First-principles data

Crystal	Space group	Method	Result
YPd₂Ga₂	I4/mmm	r²SCAN	L* value 84; redness (a*) -1; yellowness (b*) 21; C* value in CIELAB color space 21
Ni2IrB	Cmcm	r²SCAN	average Bader charge of Ni 0.19 e; average Bader charge of Ir -0.37 e; average Bader charge of B -0.01 e
Sr₂FeAsO₆	Fm3̄m	r2SCAN+U	formation energy -2.38 eV per atom
Cs₂Rb₂RuO₄	C2/m	r²SCAN	electron occupation of the 5p subshell per cesium atom 5.9; centroid of the occupied Cs 5p PDOS (E_VBM = 0) -8.72 eV; electron occupation of the 4p subshell per rubidium atom 5.9; centroid of the occupied Rb 4p PDOS (E_VBM = 0) -11.45 eV; electron occupation of the 4d subshell per ruthenium atom 6.0; centroid of the occupied Ru 4d PDOS (E_VBM = 0) -3.15 eV
BaAg₂Pa₂O₇	Immm	r2SCAN shifted to the HSE06 gap	photon energy at which the direct absorption coefficient reaches 1 μm⁻¹ 3.18 eV; calculated offset of the absorption onset above the band gap 0.33 eV; photon energy at which the direct absorption coefficient reaches 10 μm⁻¹ 4.35 eV; α_direct at λ = 589 nm 0.00 per μm; theoretical maximum power conversion efficiency of a 0.5 μm thick solar cell from direct absorption 3.6 %
SrScBi	I4/mmm	r2SCAN+rVV10	imaginary part of the interband dielectric function at 0.5 eV 9.7; imaginary part of the interband dielectric function at 0.75 eV 8.8; imaginary part of the interband dielectric function at 1 eV 8.5; imaginary part of the interband dielectric function at 1.25 eV 8.6; imaginary part of the interband dielectric function at 1.5 eV 7.3; imaginary part of the interband dielectric function at 2 eV 5.0
MnPd₂Au₃	Fddd	r²SCAN	absolute value of eQV_zz/h at the palladium nucleus 39.6 MHz; Pd NQR frequency ν_NQR (highest line) 11.7 MHz
Zr₃Co₂In₇	Cmmm	r²SCAN	mean atomic volume 20.9 Å³/atom